First-principles data

Nb5Mo in P4/mmm, (110) face, 6.9 Å film by DFT (r2SCAN) => surface energy 2.40 J/m²